Simulation summary

Within LAK on r2SCAN geometries, a Zn atom (neighbours O at 1.91, 1.97 and 2.01 Å; H at 1.71 Å; nearest metal Zn at 2.71 Å; 1.71 Å from the defect) at an O vacancy holding one H (charge +1; as H on metal; the missing O was bonded to 1 In, 1 Ga and 2 Zn; nearest metals Zn at 1.9 Å, Zn at 1.9 Å, In at 2.2 Å, Ga at 2.5 Å and Ga at 3.6 Å) in amorphous mixed oxide of indium, gallium and zinc in the atomic proportions 1:4:1 (remark: such values missed their lab check; a learned potential made the glass; the sign means little, as η is near 1) is found to have a ⁶⁷Zn NQCC (C_Q) of -17.4 MHz and an electric field gradient asymmetry parameter of 0.90.